crystal & system & functional & remark & ΔE_B(O 1s) with respect to the pristine-film O average [eV] \\
\hline
amorphous 5:1:3 indium-gallium-zinc oxide & O atom (neighbours Ga at 1.81 Å (which has 4 O), In at 2.10 Å (5 O), In at 2.16 Å (6 O)), defect-free, quenched sample 5 & LAK ΔSCF on r²SCAN geometries & not checked against measurements; a learned potential made the glass & 0.20 \\